First-principles data

SrNi4In2 [I4/mcm], (101) slab, thickness t = 13.8 Å / r2SCAN+rVV10 / E_vac − EF: 3.61 eV